According to r²SCAN+rVV10, CuSe2O5 (No. 15) has an E_form of -0.81 eV/atom.